Simulation summary

formula	symmetry	system	functional	energy above hull after full Li removal [meV/atom]
monoclinic LiFe2O5B	P2/m	element: Li	r2SCAN+U	176
orthorhombic RhMnLiO4	Imma	element: Li	DFT-r2SCAN	179
Li2V(PO4)F2	C2	element: Li	r2SCAN+U	80
tetragonal VNiLiF6	P42nm	element: Li	r2SCAN+U	31
LiMnF4	P21/c	element: Li	DFT-r2SCAN	47
orthorhombic CoLiP3O9	P212121	element: Li	r2SCAN+U	9
orthorhombic NiLiAsO4	Cmcm	element: Li	r2SCAN+U	111
Li4Fe3F12	R-3	element: Li	r2SCAN+U	66
trigonal VSrLiF6	P-31c	element: Li	r2SCAN+U	22
triclinic Li2Co2P3O11	P1	element: Li	DFT-r2SCAN	58
monoclinic MnLiSi2O6	C2/c	element: Li	r2SCAN+U	91
trigonal CoCaLiF6	P-31c	element: Li	DFT-r2SCAN	6
tetragonal Ni4LiO4F	P4/nmm	element: Li	r2SCAN+U	240
triclinic Li4Fe5P6O24	P-1	element: Li	r2SCAN+U	118
triclinic LiMn2O6As	P-1	element: Li	r2SCAN+U	49
triclinic Mn2LiGeO6	P-1	element: Li	r2SCAN+U	113
triclinic Li2MnSO4F2	P-1	element: Li	DFT-r2SCAN	94
orthorhombic TiFeLiO4	Imma	element: Li	r2SCAN+U	267
LiCr2AsO6	R3	element: Li	r2SCAN+U	132
monoclinic V2FeNiLiO8	Cm	element: Li	r2SCAN+U	53
orthorhombic NiLiPO4	Cmcm	element: Li	DFT-r2SCAN	57